V7Ge in Pm-3, Si substituting for Ge, 1 in 4
functional: PET-OMat-S (machine-learned potential)
ΔE_sub: -0.6 eV